Calculated properties

The removal of one surface atom as H2O(g) on pristine MgO(100) after adsorption of 2.8 HCl/nm² (cell area 1.41 nm²) was studied in RPBE//r²SCAN+rVV10 (remark: not checked against measurements; a rebuilt layer, which a real surface needn't reach; an upper bound), where its removal energy at the easiest site found, with any ligands taken from the surface equals 1.16 eV.
Within HSE06//r²SCAN+rVV10, the removal of one surface atom as H2O(g) on hydroxylated wurtzite ZnO(0001), with 5.6 bridging OH per nm², after adsorbing 3.7 HF per nm² (1.08 nm² cell) (remark: not checked against measurements; a rebuilt layer, which a real surface needn't reach; an upper bound; the polar slab has an unscreened field) is found to have a removal energy at the easiest site found, with any ligands taken from the surface of 1.16 eV.
The removal of one surface atom as SiCl2(g) on Si(111), with one H on each top Si atom, after adsorbing 5.2 HCl per nm² (1.15 nm² cell) was studied in rev-vdW-DF2//r²SCAN+rVV10 (remark: not checked against measurements; a rebuilt layer, which a real surface needn't reach; an upper bound), where its removal energy at the easiest site found, with any ligands taken from the surface equals 1.68 eV.
Within r²SCAN+rVV10, the removal of one surface atom as GeI(g) on Ge(111), H-capped at every top Ge atom, with I in place of 7.2 H per nm² (cell area 1.25 nm²) (remark: not checked against measurements; an upper bound) is found to have a removal energy at the easiest site found, with any ligands taken from the surface of 4.33 eV.
The removal of one surface atom as TiH(g) on H/TiN(100) with 22.4 H atoms nm⁻² adsorbed on the originally clean surface (cell area 0.71 nm²) was studied in RPBE//r²SCAN+rVV10 (remark: not checked against measurements; a rebuilt layer, which a real surface needn't reach; an upper bound), where its removal energy at the easiest site found, with any ligands taken from the surface equals 6.52 eV.
The removal of one surface atom as CuCl(g) on initially bare Cu(111), after adsorbing 4.6 Cl per nm² (0.66 nm² cell) was studied in rev-vdW-DF2//r²SCAN+rVV10 (remark: not checked against measurements; an upper bound), where its removal energy at the easiest site found, with any ligands taken from the surface equals 3.80 eV.
Within rev-vdW-DF2//r²SCAN+rVV10, the removal of one surface atom as RuO4(g) on initially bare RuAl(110), after adsorbing 12.0 O per nm² (1.00 nm² cell) (remark: not checked against measurements; a rebuilt layer, which a real surface needn't reach; an upper bound; r2SCAN+rVV10's magnetism here may be an artefact; this coverage is unstable against its neighbours, or a lower structure was missed) is found to have a removal energy at the easiest site found, with any ligands taken from the surface of 12.26 eV.
The removal of one surface atom as AlI(g) on I/Al(111) with 10.9 I atoms nm⁻² adsorbed on the originally clean surface (cell area 0.83 nm²) was studied in rev-vdW-DF2//r²SCAN+rVV10 (remark: not checked against measurements; a rebuilt layer, which a real surface needn't reach; an upper bound), where its removal energy at the easiest site found, with any ligands taken from the surface equals 1.34 eV.
The removal of one surface atom as AlBr3(g) on HBr-treated Al$_2$O$_3$(0001) (alpha phase, bare before treatment, 5.1 molecules adsorbed per nm²) (cell area 1.37 nm²) was studied in HSE06//r²SCAN+rVV10 (remark: not checked against measurements; an upper bound), where its removal energy at the easiest site found, with any ligands taken from the surface equals 5.47 eV.
Within r²SCAN+rVV10, the removal of one surface atom as AlBr3(g) on AlN(0001) with 75% of the surface Al atoms terminated by NH$_2$ and 25% by NH$_3$, after replacement of 9.0 NH$_2$/nm² with Br (cell area 1.00 nm²) (remark: not checked against measurements; a rebuilt layer, which a real surface needn't reach; an upper bound; the polar slab has an unscreened field) is found to have a removal energy at the easiest site found, with any ligands taken from the surface of 0.91 eV.
Within RPBE//r²SCAN+rVV10, the removal of one surface atom as GaCl3(g) on OH-terminated β-Ga$_2$O$_3$(010) (5.8 terminal and 5.8 bridging groups per nm²) with 4.4 HCl adsorbed per nm² (cell area 1.37 nm²) (remark: not checked against measurements; an upper bound) is found to have a removal energy at the easiest site found, with any ligands taken from the surface of 0.64 eV.
Within rev-vdW-DF2//r²SCAN+rVV10, the removal of one surface atom as GaBr3(g) on initially bare amorphous InGaZnO4, after replacing 1.7 O per nm² by 2 Br each (1.16 nm² cell) (remark: not checked against measurements; an upper bound; one patch of a glass that a learned potential made) is found to have a removal energy at the easiest site found, with any ligands taken from the surface of 4.67 eV.
Within RPBE//r²SCAN+rVV10, the removal of one surface atom as Ag(g) on Br/Ag(100) with 12.0 Br atoms nm⁻² adsorbed on the originally clean surface (cell area 1.33 nm²) (remark: not checked against measurements; a rebuilt layer, which a real surface needn't reach; an upper bound) is found to have a removal energy at the easiest site found, with any ligands taken from the surface of 1.83 eV.
Within r²SCAN+rVV10, the removal of one surface atom as InCl3(g) on pristine InP(110) after adsorption of 4.1 HCl/nm² (cell area 1.47 nm²) (remark: not checked against measurements; an upper bound) is found to have a removal energy at the easiest site found, with any ligands taken from the surface of 4.39 eV.
The removal of one surface atom as HfF4(g) on initially clean amorphous HfO$_2$ after adsorption of 10.0 HF/nm² (cell area 1.20 nm²) was studied in rev-vdW-DF2//r²SCAN+rVV10 (remark: not checked against measurements; a rebuilt layer, which a real surface needn't reach; an upper bound; one patch of a glass that a learned potential made), where its removal energy at the easiest site found, with any ligands taken from the surface equals 2.51 eV.
The removal of one surface atom as ZrBr4(g) on initially bare monoclinic ZrO2(-111), after replacing 3.0 O per nm² by 2 Br each (1.33 nm² cell) was studied in rev-vdW-DF2//r²SCAN+rVV10 (remark: not checked against measurements; an upper bound), where its removal energy at the easiest site found, with any ligands taken from the surface equals 5.06 eV.
Within RPBE//r²SCAN+rVV10, the removal of one surface atom as RuCl3(g) on initially bare RuO2(110), after replacing 7.7 O per nm² by 2 Cl each (1.18 nm² cell) (remark: not checked against measurements; a rebuilt layer, which a real surface needn't reach; an upper bound; its electronic state is in doubt) is found to have a removal energy at the easiest site found, with any ligands taken from the surface of 1.85 eV.
Within rev-vdW-DF2//r²SCAN+rVV10, the removal of one surface atom as H2O(g) on restructured pre-fluorinated rutile TiO$_2$(110) carrying terminal and bridge-bonded F, following adsorption of 7.0 HF molecules per nm² (cell area 1.15 nm²) (remark: not checked against measurements; a rebuilt layer, which a real surface needn't reach; an upper bound; sensitive to the slab's thickness) is found to have a removal energy at the easiest site found, with any ligands taken from the surface of 1.10 eV.
Within r²SCAN+rVV10, the removal of one surface atom as H2O(g) on HBr-adsorbed bixbyite In$_2$O$_3$(111) (5.1 HBr/nm², initially bare) (cell area 1.78 nm²) (remark: not checked against measurements; a rebuilt layer, which a real surface needn't reach; an upper bound) is found to have a removal energy at the easiest site found, with any ligands taken from the surface of 0.97 eV.
The removal of one surface atom as GaCl3(g) on GaN(0001), with OH on three in four of the top Ga atoms and H2O on the rest, after replacing 8.6 OH per nm² by Cl (1.05 nm² cell) was studied in HSE06//r²SCAN+rVV10 (remark: not checked against measurements; a rebuilt layer, which a real surface needn't reach; an upper bound; the polar slab has an unscreened field; the starting surface has a lower form), where its removal energy at the easiest site found, with any ligands taken from the surface equals 2.19 eV.
The removal of one surface atom as SiBr4(g) on (010)-oriented NiSi (Pnma axes, b shortest) with 14.2 bromine atoms per square nanometer adsorbed on its previously bare surface (cell area 1.13 nm²) was studied in RPBE//r²SCAN+rVV10 (remark: not checked against measurements; a rebuilt layer, which a real surface needn't reach; an upper bound; the starting surface has a lower form), where its removal energy at the easiest site found, with any ligands taken from the surface equals -1.78 eV.
The removal of one surface atom as AlF3(g) on F/NiAl(110) with 8.7 F atoms nm⁻² adsorbed on the originally clean surface (cell area 0.92 nm²) was studied in RPBE//r²SCAN+rVV10 (remark: not checked against measurements; a rebuilt layer, which a real surface needn't reach; an upper bound), where its removal energy at the easiest site found, with any ligands taken from the surface equals 2.77 eV.
The removal of one surface atom as GeO(g) on Si$_{0.5}$Ge$_{0.5}$(100)-(2×1):Cl surface (one Cl on each dimer atom) with 1.6 O per nm² then adsorbed (cell area 1.23 nm²) was studied in rev-vdW-DF2//r²SCAN+rVV10 (remark: not checked against measurements; a rebuilt layer, which a real surface needn't reach; an upper bound; one random arrangement of the alloy), where its removal energy at the easiest site found, with any ligands taken from the surface equals 3.52 eV.
The removal of one surface atom as CH(g) on initially bare diamond(100), with symmetric dimers (2×1), after adsorbing 15.8 H per nm² (1.01 nm² cell) was studied in RPBE//r²SCAN+rVV10 (remark: not checked against measurements; an upper bound; r2SCAN+rVV10's magnetism here may be an artefact), where its removal energy at the easiest site found, with any ligands taken from the surface equals 10.03 eV.
Within rev-vdW-DF2//r²SCAN+rVV10, the removal of one surface atom as SiF4(g) on reconstruction of the clean β-phase Si$_3$N$_4$ (0001) face, with 4.0 N removed per nm² and 3 F put in place of each (cell area 1.50 nm²) (remark: not checked against measurements; a rebuilt layer, which a real surface needn't reach; an upper bound) is found to have a removal energy at the easiest site found, with any ligands taken from the surface of 5.66 eV.
Within r²SCAN+rVV10, the removal of one surface atom as PtI2(g) on I/Pt(111) with 5.0 I atoms nm⁻² adsorbed on the originally clean surface (cell area 0.80 nm²) (remark: not checked against measurements; an upper bound) is found to have a removal energy at the easiest site found, with any ligands taken from the surface of 6.40 eV.
The removal of one surface atom as Ga(g) on clean GaAs(110) (cell area 1.35 nm²) was studied in RPBE//r²SCAN+rVV10 (remark: not checked against measurements; an upper bound), where its removal energy at the easiest site found, with any ligands taken from the surface equals 3.89 eV.
Within rev-vdW-DF2//r²SCAN+rVV10, the removal of one surface atom as SnF4(g) on hydroxylated rutile SnO2(110), with 4.7 terminal OH and 4.7 bridging OH per nm², after adsorbing 6.2 HF per nm² (cell area 1.29 nm²) (remark: not checked against measurements; an upper bound; sensitive to the slab's thickness) is found to have a removal energy at the easiest site found, with any ligands taken from the surface of 5.05 eV.
Within RPBE//r²SCAN+rVV10, the removal of one surface atom as RuBr4(g) on Br/Ru(0001) with 5.3 Br atoms nm⁻² adsorbed on the originally clean surface (cell area 0.76 nm²) (remark: not checked against measurements; an upper bound) is found to have a removal energy at the easiest site found, with any ligands taken from the surface of 8.20 eV.
Within rev-vdW-DF2//r²SCAN+rVV10, the removal of one surface atom as H2O(g) on OH-terminated amorphous SiO$_2$ (restructured, HF uptake of 4.1 molecules nm⁻²) (cell area 1.45 nm²) (remark: not checked against measurements; a rebuilt layer, which a real surface needn't reach; an upper bound; one patch of a glass that a learned potential made) is found to have a removal energy at the easiest site found, with any ligands taken from the surface of 0.69 eV.
Within r²SCAN+rVV10, the removal of one surface atom as H2O(g) on HF-treated MoO$_3$(010) (alpha phase, bare before treatment, 10.8 molecules adsorbed per nm²) (cell area 1.29 nm²) (remark: not checked against measurements; a rebuilt layer, which a real surface needn't reach; an upper bound; the slab may be too thin) is found to have a removal energy at the easiest site found, with any ligands taken from the surface of 0.86 eV.
The removal of one surface atom as Pd(g) on Cl/Pd(110) with 7.0 Cl atoms nm⁻² adsorbed on the originally clean surface (cell area 0.86 nm²) was studied in rev-vdW-DF2//r²SCAN+rVV10 (remark: not checked against measurements; an upper bound; its electronic state is in doubt; r2SCAN+rVV10's magnetism here may be an artefact), where its removal energy at the easiest site found, with any ligands taken from the surface equals 4.22 eV.